First-principles data

When Co5MoRuW (C2, No. 5) (-2.4% uniaxial strain along [010]) is calculated with optPBE-vdW, the electronic DOS in a window of about ±0.4 eV centered on the Fermi energy is 0.924 states/eV per atom.
We ran PBEsol on AgCu3Pb2Te6 (P1, No. 1) (-1.5% uniaxial strain along [001]) and found that its electronic DOS in a window of about ±0.4 eV centered on the Fermi energy is 0.519 states/eV per atom, its energy relative to the unstrained structure is 0.769 meV/atom and its axial stress under uniaxial loading (tensile positive) is -0.531 GPa.
We ran BLYP on Ti4ZnRh (P4/nmm) (at 8 GPa) and found that its electronic DOS in a window of about ±0.4 eV centered on the Fermi energy is 0.755 states/eV per atom.
We ran PBEsol on CrRh10W (Cm, No. 8) (on the lattice of CrWCo10) and found that its electronic DOS in a window of about ±0.4 eV centered on the Fermi energy is 0.748 states/eV per atom.
When vanadium disilicide (VSi2) (Pnma, No. 62) is calculated with HSE06, the electronic DOS in a window of about ±0.4 eV centered on the Fermi energy is 0.433 states/eV per atom.
We ran HSE06 on CoCu2S3 (Pmmn, No. 59) (+1% uniaxial strain along [001]) and found that its electronic DOS in a window of about ±0.4 eV centered on the Fermi energy is 0.251 states/eV per atom.
When Co5IrNi (Cmmm, No. 65) is calculated with HSE06, the electronic DOS in a window of about ±0.4 eV centered on the Fermi energy is 0.420 states/eV per atom, the DOS spin polarization near E_F is -38.42 % and the maximum spin magnetic moment on a single atom is 2.194 μ_B.
We ran r²SCAN-L on O8Pb4RuTi (Cmmm, No. 65) and found that its electronic DOS in a window of about ±0.4 eV centered on the Fermi energy is 0.226 states/eV per atom, its DOS spin polarization near E_F is -95.16 % and its maximum spin magnetic moment on a single atom is 1.349 μ_B.
When BaHfO6SrV (F-43m, No. 216) (spins alternating (001) planes) is calculated with PBEsol, the electronic DOS in a window of about ±0.4 eV centered on the Fermi energy is 0.362 states/eV per atom, the maximum spin magnetic moment on a single atom is 0.622 μ_B and the energy difference E − E_FM (reference initialized as FM) is 47.42 meV per V atom.
When Au2CoPd3Sn8 (Pm, No. 6) is calculated with LDA, the electronic DOS in a window of about ±0.4 eV centered on the Fermi energy is 0.418 states/eV per atom.
When Co2Pd2Pt3 (C2/m, No. 12) (spins alternating (010) planes) is calculated with PBEsol, the electronic DOS in a window of about ±0.4 eV centered on the Fermi energy is 1.586 states/eV per atom and the maximum spin magnetic moment on a single atom is 1.818 μ_B.
We ran PBEsol on ordered Ba0.5Ca0.5Cu4Sb2 (C2/m, No. 12) and found that its electronic DOS in a window of about ±0.4 eV centered on the Fermi energy is 0.363 states/eV per atom.
When PdPt3Si4 (Pm, No. 6) is calculated with HISS, the electronic DOS in a window of about ±0.4 eV centered on the Fermi energy is 0.196 states/eV per atom.
We ran r2SCAN on CaY3Al8 (R3m) (-3% biaxial strain in the (0001) plane, other dimensions held) and found that its electronic DOS in a window of about ±0.4 eV centered on the Fermi energy is 0.490 states/eV per atom, its energy relative to the unstrained structure is 23.72 meV/atom and its mean in-plane stress σ_∥ (positive = tensile) is -6.692 GPa.
We ran PBEsol on Cr2InMo3V6 (Immm, No. 71) (at 3 GPa) and found that its electronic DOS in a window of about ±0.4 eV centered on the Fermi energy is 0.807 states/eV per atom.
We ran MS0 on GeN2Ti3 (P63/mmc, No. 194) and found that its electronic DOS in a window of about ±0.4 eV centered on the Fermi energy is 0.430 states/eV per atom.